Calculated properties

Q: What does PET-OMat-S (machine-learned potential) give for Ru3V [Imm2, No. 44]?
A: The atomic volume is 13.7 Å^3/atom.

Task: estimate the SevenNet-l3i5 (machine-learned potential) result for NbNi2PdSi4 [Pm, No. 6].
Answer: atomic volume 13.6 Å^3/atom

Q: What does DFT-r2SCAN give for V5Zn2Al [I4/mmm]?
A: The atomic volume is 13.5 Å^3/atom.

Task: estimate the DFT-PBEsol result for BaBi2O6Sr2 [I4/mmm, No. 139].
Answer: atomic volume 18.1 Å^3/atom

Q: What does PET-OMat-S (machine-learned potential) give for SrMg2Pt [Cmcm]?
A: The atomic volume is 25.2 Å^3/atom.

Task: estimate the DFT-PBEsol result for ordered MnSn0.5Ge0.5 [I4mm, No. 107] (ε_biax = +1% in the (001) plane).
Answer: atomic volume 14.9 Å^3/atom

Task: estimate the DFT-PBEsol result for NiOSe [P213, No. 198].
Answer: atomic volume 12.4 Å^3/atom

Task: estimate the DFT-PBEsol result for Al2C3Cr5 [R-3m, No. 166].
Answer: atomic volume 10.3 Å^3/atom